With optB88-vdW, we obtain for VCu<sub>6</sub>In (space group No. 123) (remark: not the ground state; doubtful: it includes the strain energy of another functional's geometry) an E<sub>form</sub> of 0.14 eV per atom. With HSE06, we obtain for Co<sub>6</sub>PtGe<sub>4</sub> (space group No. 156) (+3% biaxial strain parallel to (0001)) (remark: doubtful: this method may have relaxed the cell to another structure than the given one) a near-Fermi-level density of states (DOS, window half-width ≈ 0.4 eV) of 0.301 states/eV per atom, a spin polarisation of the electronic states near the Fermi level of -14.87 %, a largest atomic spin magnetic moment of 2.034 μB, a total energy per atom referenced to zero strain of 20.03 meV per atom and an average in-plane normal stress (+ tensile, − compressive) of 6.626 GPa. Calculations on Ti<sub>3</sub>Nb<sub>3</sub>Pb<sub>2</sub> (space group No. 155) with PET-OMat-S (machine-learned potential) yield an E<sub>form</sub> of -0.01 eV per atom. Calculations on Mg<sub>2</sub>WN<sub>3</sub> (space group No. 15) with r2SCAN yield a lattice parameter along the a axis of 9.529 Å, a lattice constant b of 6.152 Å, a c-axis lattice parameter of 5.433 Å, a calculated density of 6.441 g/cm3, an average distance from each atom to its closest neighbor of 1.984 Å and a β (conventional cell) of 117.3 °. Calculations on Rb<sub>2</sub>CuNiCl<sub>6</sub> (space group No. 164) (-1% biaxial strain parallel to (0001)) with PBEsol yield a calculated band-gap energy of 0.00 eV. With PBEsol, we obtain for ordered MgYRh<sub>2</sub>Sn<sub>0.5</sub>Si<sub>1.5</sub> (space group No. 12) a volume per atom of 17.2 Å³/atom. With rev-vdW-DF2, we obtain for BS (space group No. 164) a second-order elastic constant C<sub>33</sub> of 35.75 GPa, a second-order elastic constant C<sub>44</sub> of 6.45 GPa and an isotropic Poisson ratio (VRH) of 0.217. Calculations on NaMnO2 (space group P2/c) with PBEsol yield a calculated band-gap energy of 1.26 eV.